## SiO2/Si3N4 stack, N atom (bonded to 3 Si at 1.69 to 1.80 Å; 2.8 Å from the defect's centre; 1.5 Å into the amorphous Si3N4 from the interface) at an N dangling bond (backed by two Si) with Se in place of the N (charge 0; 4.2 Å into the amorphous Si3N4 from the interface) in a stack
PBEsol ΔSCF on HSE06 geometries results
remark: atoms' shifts narrowly missed their lab check; one small model of the interface
N 1s core-level shift relative to the same atom in the defect-free structure: -0.25 eV
initial-state term of ΔEB(N 1s) relative to the same atom in the defect-free model: -0.12 eV
final-state contribution to the N 1s core-level shift relative to the same atom without the defect: -0.13 eV

## Si3N4 on the polar planes of GaN, N atom (bonded to 3 Si at 1.68 to 1.81 Å; 2.8 Å from the defect's centre; 5.1 Å into the amorphous Si3N4 from the interface at the Ga face (0001) of GaN) at an N dangling bond (backed by two Si) (charge -1; 3.2 Å into the amorphous Si3N4 from the interface at the Ga face (0001) of GaN) in a stack
PBEsol ΔSCF on HSE06 geometries results
remark: atoms' shifts narrowly missed their lab check; one small model of the interface; the defect has rebonded away from its first site; includes this model's interface dipole
N 1s core-level shift (CLS) from the mean binding energy inside the GaN in the absence of the defect: -0.21 eV
N 1s core-level shift in the initial-state approximation, relative to the average for atoms inside the GaN in the absence of the defect: -0.96 eV
total N 1s BE shift minus its initial-state part (ref. mean line inside defect-free GaN): 0.75 eV

## clean cubic TaN(100) in a distorted geometry, N atom (in C2H6N; bonded to 2 C, and to Ta of the surface) of reacted Sn(NMe2)4 (split into C6H18N3Sn (on Ta) and C2H6N (on Ta)), at a coverage of 0.65/nm²
RPBE ΔSCF on r²SCAN+rVV10 geometries results
remark: not checked against measurements; the thin slab distorts; the surface is metastable, as it has a lower form; the slab is probably too thin, so it may be 0.4 eV off; other products may be lower
Fermi-referenced nitrogen 1s binding energy plus the adsorbate-free surface's work function, minus the 1s binding energy of nitrogen bonded to 2 C and Sn in gaseous Sn(NMe2)4: -1.89 eV

## Ge(100)-(2×1) with the dangling bond of every dimer atom saturated by one H, N atom (in C6H14N; bonded to 2 C, and to Ge of the surface) of the adsorbed product of the step Ge-H* + SiH3(NiPr2) → Ge-NiPr2* + SiH4, at a coverage of 0.78/nm²
HSE06 ΔSCF on r²SCAN+rVV10 geometries results
remark: not checked against measurements; the product may have lower forms
N 1s XPS chemical shift vs. the N atom bonded to 2 C and Si in the free SiH3(NiPr2) molecule: -1.62 eV

## adsorbate-free Co (0001) facet, N atom (in CH3N; bonded to C, and to 3 Co of the surface) of the adsorbed product of the step NMe2* → NMe* + CH3* (earlier: NMe2 is adsorbed alone), at a coverage of 1.19/nm²
RPBE ΔSCF on r²SCAN+rVV10 geometries results
remark: not checked against measurements; the product may have lower forms
core-level N 1s binding-energy shift (relative to N bonded to H and 2 C in gaseous HNMe2, after adding the adsorbate-free surface's work function): -3.00 eV

## NH2- and NH-covered beta-phase Si3N4(0001) (6.0 and 6.0 per nm², respectively), N atom (in a molecule with no bond to the surface; bonded to 2 C and Ti; accepting an H bond from N; one of 4 alike) of intact adsorbed Ti(NMe2)4, at a coverage of 0.67/nm²
HSE06 ΔSCF on r²SCAN+rVV10 geometries results
remark: not checked against measurements
shift in nitrogen 1s binding energy from that of nitrogen bonded to 2 C and Ti in gaseous tetrakis(dimethylamino)titanium: -0.65 eV

## fully dehydroxylated α-quartz SiO2(0001) face with surface siloxane bridges, N atom (in C9H24HfN3; bonded to 2 C and Hf; one of 3 alike) of the adsorbed product of the step Hf(NEtMe)4 → Hf(NEtMe)3* + NEtMe*, at a coverage of 0.70/nm²
r²SCAN ΔSCF on r²SCAN+rVV10 geometries results
remark: not checked against measurements; the product may have lower forms
EB(N 1s) − EB(N 1s of N bonded to 2 C and one Hf in gaseous TEMAH): 0.26 eV
N 1s core-level shift in the initial-state approximation, referenced to N bonded to 2 C and one Hf in the free Hf(NEtMe)4 molecule: 0.79 eV
contribution of final-state effects to the N 1s XPS shift relative to nitrogen bonded to 2 C and Hf in gaseous tetrakis(ethylmethylamido)hafnium: -0.53 eV

## adsorbate-free Ir (111) facet, N atom (in C4H12N2Si; bonded to 2 C and Si, and to Ir of the surface) of reacted SiH2(NMe2)2 (split into C4H12N2Si (on Ir) and 2 × H (on Ir)), at a coverage of 0.98/nm²
PBEsol ΔSCF on r²SCAN+rVV10 geometries results
remark: not checked against measurements; other products may be lower
core-level N 1s binding-energy shift (relative to N bonded to 2 C and Si in gaseous SiH2(NMe2)2, after adding the adsorbate-free surface's work function): 0.57 eV

## hydroxylated monoclinic ZrO2 (-111) facet with 4.5 μ-OH groups per nm², N atom (bonded to 2 C and Ti; one of 2 alike) of intact adsorbed Ti(NMe2)4, at a coverage of 0.75/nm²
r²SCAN ΔSCF on r²SCAN+rVV10 geometries results
remark: not checked against measurements; a bond of the surface opens
shift in nitrogen 1s binding energy from that of nitrogen bonded to 2 C and Ti in gaseous tetrakis(dimethylamino)titanium: -0.37 eV
initial-state part of the N 1s shift (relative to N bonded to 2 C and Ti in gaseous Ti(NMe2)4): 0.71 eV
final-state (screening) part of the N 1s shift (relative to N bonded to 2 C and Ti in gaseous Ti(NMe2)4): -1.08 eV

## adsorbate-free Rh (111) facet, N atom (in C2H5N; bonded to 2 C, and to 2 Rh of the surface) of the adsorbed product of the step NMe2* → MeN=CH2* + H* (earlier: NMe2 is adsorbed alone), at a coverage of 1.01/nm²
PBEsol ΔSCF on r²SCAN+rVV10 geometries results
remark: not checked against measurements; the product may have lower forms
core-level N 1s binding-energy shift (relative to N bonded to H and 2 C in gaseous HNMe2, after adding the adsorbate-free surface's work function): -1.15 eV

## AlN(10-10) (clean surface), N atom (in H3N2; bonded to 2 H and N, and to Al of the surface; donating an H bond to N) of the adsorbed product of the step N2H4 → NHNH2* + H* (N2H4 dissociates at a bond to H), at a coverage of 1.08/nm²
r²SCAN ΔSCF on r²SCAN+rVV10 geometries results
remark: not checked against measurements; the product may have lower forms
ΔBE(N 1s) vs. N bonded to 2 H and N in N2H4(g): -0.23 eV
initial-state N 1s CLS vs. N with 2 H and one N as nearest neighbors in N2H4 vapor: 1.89 eV
N 1s BE shift due to final-state effects (ref. N bound to 2 H and N in N2H4 vapour): -2.12 eV

## wurtzite GaN (space group P63mc), Al on Ga's site next to Si on Ga's site, charge +1, atom: N with 1 Si at 1.79 Å, 1 Al at 1.95 Å and 2 Ga at 2.02 Å, 1.8 Å from the defect
PBEsol ΔSCF on r²SCAN geometries results
remark: such values missed their lab check
N 1s core-level shift (CLS) referenced to the ideal bulk crystal: 0.79 eV

## clean NiSi(010) (Pnma setting, b the shortest axis), N atom (bonded to H and 2 C, and to Si of the surface) of intact adsorbed pyrrole, at a coverage of 0.89/nm²
PBEsol ΔSCF on r²SCAN+rVV10 geometries results
remark: not checked against measurements; the thin slab distorts; the surface is metastable, as it has a lower form
core-level N 1s binding-energy shift (relative to N bonded to H and 2 C in gaseous pyrrole, after adding the adsorbate-free surface's work function): -0.87 eV

## bare amorphous InGaZnO4 substrate, N atom (in C8H24N4Ta; bonded to 2 C and Ta, and to Ga of the surface) of the adsorbed product of the step Ta(NMe2)5 → Ta(NMe2)4* + NMe2*, at a coverage of 0.86/nm²
HSE06 ΔSCF on r²SCAN+rVV10 geometries results
remark: not checked against measurements; one small patch, and a learned potential made the glass; the product may have lower forms
shift of the N 1s binding energy relative to N bonded to 2 C and Ta in gaseous Ta(NMe2)5, mean over 5 alike atoms: 1.52 eV

## SiO2 on the polar faces of GaN, N atom (bonded to 4 Ga at 1.89 to 2.01 Å; 2.8 Å from the defect's centre; 1.4 Å into the GaN from the interface at the Ga face (0001) of GaN) at an O vacancy with added F (charge 0; spin moment 1 μB; 1.0 Å into the amorphous SiO2 from the interface at the Ga face (0001) of GaN) in a stack
PBEsol ΔSCF on HSE06 geometries results
remark: atoms' shifts narrowly missed their lab check; one small model of the interface; the mean of any spin-split line
N 1s core-level shift (CLS) from the mean binding energy inside the GaN in the absence of the defect: -0.20 eV

## TaN(001)/a-Al2O3/TaN(001) stack with 4.8 extra O atoms per nm², N atom (bonded to 6 Ta at 2.19 to 2.29 Å; 3.1 Å from the defect's centre; 2.3 Å into the electrode from the electrode's outer plane) at an N vacancy (in the electrode's outer plane) in a stack
r²SCAN ΔSCF results
remark: atoms' shifts narrowly missed their lab check; one small model of the interface; the stack has a lower, rebuilt form
N 1s core-level shift relative to the same atom in the defect-free structure: -0.37 eV

## adsorbate-free Cu (111) facet, N atom (bonded to H, N and C, and to Cu of the surface) of intact adsorbed tBuNHNH2, at a coverage of 1.14/nm²
r²SCAN ΔSCF on r²SCAN+rVV10 geometries results
remark: not checked against measurements
core-level N 1s binding-energy shift (relative to N bonded to H, N and C in gaseous tBuNHNH2, after adding the adsorbate-free surface's work function): 0.28 eV
initial-state part of the N 1s shift (relative to N bonded to H, N and C in gaseous tBuNHNH2, after adding the adsorbate-free surface's work function): 3.10 eV
final-state (screening) part of the N 1s shift (relative to N bonded to H, N and C in gaseous tBuNHNH2, after adding the adsorbate-free surface's work function): -2.82 eV

## hydroxylated monoclinic HfO2(-111), with 2.3 terminal OH, 2.3 bridging OH and 2.3 H2O per nm², N atom (in C6H19HfN3; bonded to 2 C and Hf, and to Hf of the surface) of reacted Hf(NMe2)4 (split into C6H19HfN3 (with H from the slab, on Hf and O) and C2H7N (with H from the slab, with no bond to the surface)), coverage 0.76 per nm²
r²SCAN ΔSCF on r²SCAN+rVV10 geometries results
remark: not checked against measurements; other products may be lower
N 1s XPS peak shift in binding energy, with N bonded to 2 C and one Hf in vapor-phase Hf(NMe2)4 set to zero: -0.15 eV
initial-state contribution to the N 1s core-level shift relative to N bonded to 2 C and Hf in gas-phase Hf(NMe2)4: 0.98 eV
N 1s binding-energy shift due to final-state effects, relative to nitrogen bonded to 2 C and Hf in gaseous tetrakis(dimethylamido)hafnium: -1.13 eV

## cubic Y2O3 (space group Ia-3), N on O's site next to Si on Y's site, charge -2, on the Y site with 6 O at 2.25 to 2.33 Å, atom: N with 1 Si at 1.72 Å and 3 Y at 2.33 to 2.40 Å, part of the defect
HSE06 ΔSCF on r²SCAN geometries results
remark: such values missed their lab check
N 1s binding energy minus that of nitrogen substituting for oxygen in charge state -1: 0.55 eV

## amorphous Al2O3 with 7.2 OH groups/nm², N atom (bonded to 2 C and Mo) of intact adsorbed Mo(NtBu)2(NMe2)2, at a coverage of 0.45/nm²
r²SCAN ΔSCF on r²SCAN+rVV10 geometries results
remark: not checked against measurements; one small patch, and a learned potential made the glass; the surface is metastable, as it has a lower form; at best metastable, as a reacted form is lower; a bond of the surface opens
N 1s ΔEB vs. gas-phase Mo(NtBu)2(NMe2)2 N bonded to 2 C and Mo: 0.55 eV
initial-state part of the N 1s shift (relative to N bonded to 2 C and Mo in gaseous Mo(NtBu)2(NMe2)2): 1.39 eV
final-state (screening) part of the N 1s shift (relative to N bonded to 2 C and Mo in gaseous Mo(NtBu)2(NMe2)2): -0.84 eV

## Si3N4 on the polar planes of Al0.25Ga0.75N, N atom (bonded to 1 Al at 1.82 Å and 2 Ga at 1.85 to 1.87 Å; 3.6 Å from the defect's centre; 0.9 Å into the Al0.25Ga0.75N from the interface at the N face (000-1) of Al0.25Ga0.75N) at an N vacancy (charge +1; 2.3 Å into the amorphous Si3N4 from the interface at the N face (000-1) of Al0.25Ga0.75N) in a stack
r²SCAN ΔSCF on HSE06 geometries results
remark: atoms' shifts narrowly missed their lab check; one small model of the interface; includes a wider rearrangement of the stack; a bond of the stack has broken; a lower structure may be missing
N 1s core-level shift relative to the same atom in the defect-free structure: -2.26 eV

## W(110) with half a monolayer of O adsorbed at three-fold hollows in a (2×1) pattern, N atom (in C6H18N3Ti; bonded to 2 C and Ti; one of 2 alike) of the adsorbed product of the step Ti(NMe2)4 → Ti(NMe2)3* + NMe2*, at a coverage of 0.88/nm²
PBEsol ΔSCF on r²SCAN+rVV10 geometries results
remark: not checked against measurements; the product may have lower forms
N 1s BE shift vs. N bonded to 2 C and Ti in Ti(NMe2)4(g) (adsorbate-free surface WF added): 0.17 eV

## amorphous Ta2O5 with 4.7 OH groups/nm², N atom (bonded to 2 H and C, and to Ta of the surface) of intact adsorbed aniline, at a coverage of 0.79/nm²
PBEsol ΔSCF on r²SCAN+rVV10 geometries results
remark: not checked against measurements; one small patch, and a learned potential made the glass; the surface is metastable, as it has a lower form
shift in nitrogen 1s binding energy from that of nitrogen bonded to 2 H and C in gaseous aniline: -0.50 eV

## Al0.25Ga0.75N coherently grown on (0001)-oriented GaN, N atom (bonded to 3 Ga at 1.87 to 2.00 Å and 1 Al at 1.94 Å; 3.2 Å from the defect's centre; 1.0 Å into the Al0.25Ga0.75N from the interface at the Ga face (0001) of GaN) at an N vacancy (charge +3; 1.6 Å into the GaN from the interface at the Ga face (0001) of GaN) in a stack
r²SCAN ΔSCF on HSE06 geometries results
remark: atoms' shifts narrowly missed their lab check; one small model of the interface; the alloy is an ordered stand-in; includes this model's interface dipole
N 1s core-level shift (CLS) from the mean binding energy inside the GaN in the absence of the defect: 1.33 eV